Within MS2, hexagonal Fe2Cu3Ge in No. 194 is found to have a density of states within about 0.4 eV of the Fermi level of 0.538 states/eV per atom, a spin polarisation near the Fermi level of -39.53 % and a largest spin moment on one atom of 2.818 μB.
Within PBEsol+U, rhombohedral CaNiCl6 in No. 148 is found to have an elastic constant C33 of 72.46 GPa, an elastic constant C44 of 17.06 GPa, a Poisson's ratio (Hill average) of 0.358, a longitudinal speed of sound in a polycrystal of 4.494 km/s, a transverse speed of sound in a polycrystal of 2.111 km/s and an elastic Debye temperature of 254.6 K.